DFT results

cyclo[CH(SiCl3)CHCHCHCH] adsorbed on Co/Si-terminated CoSi(100) was studied in rev-vdW-DF2, where its shortest interfacial Cl–Co bond, adsorbate Cl to surface Co equals 2.48 Å, its shortest interfacial C–Co bond, adsorbate C to surface Co equals 2.06 Å, its shortest interfacial C–Si bond, adsorbate C to surface Si equals 2.41 Å, its r$_{max}$(Cl–Si), adsorbate-internal bonds equals 2.11 Å, its Si-C bond length of the adsorbed species equals 1.85 Å and its maximum C-C bond length within the adsorbate equals 1.53 Å.